Calculated properties

Formula, Case, Theory, Remark, Result
α-quartz SiO₂, "complex formed by a H interstitial defect and Si-site Ga, net spin moment: 0 μB for charge 0, 1 μB for charge -1", DD-r2SCAN + one-dimensional multiphonon theory with HSE06 coupling, "it has rearranged away from the named sites; one charge is never the lowest (negative U); one vibration describes it poorly; from an extrapolated curve; such values missed their lab check badly, and real capture can be far faster", direct multiphonon capture cross-section at 300 K (electron capture at charge 0) 1.2e-22 cm²
amorphous In-Ga-Zn oxide (In:Ga:Zn = 1:2:1), "O atom (bonded to 1 In, 1 Ga and 1 Zn at 1.80 to 2.06 Å), defect-free, quenched sample 3", LAK on r2SCAN geometries, such values missed their lab check; a learned potential made the glass, quadrupole coupling C_Q of ¹⁷O 4.82 MHz
Ge_Ga + H near the interface of amorphous Al₂O₃ on amorphous InGa₃Zn₂O₈, 2.1 Å from interface 1 on the amorphous InGa₃Zn₂O₈ side, DFT-HSE06, one site in one model; shallow levels aren't counted; includes a wider rearrangement of the stack, stable charge across the gap of amorphous InGa3Zn2O8 2 e
amorphous Ta2O5 with 4.7 OH per nm², "reaction AcOH* → AcOH at a full inhibitor layer of acetic acid (bound by AcOH + OH* → C2H3O2* + H2O; 3.9 per nm²), 1.27 nm² cell", rev-vdW-DF2//r2SCAN+rVV10, r2SCAN+rVV10 missed its lab check on layers' densities and losses; an unconfirmed saddle; one patch of a glass that a learned potential made; the saddle may be that of another motion; the slab has a lower form, activation barrier 0.89 eV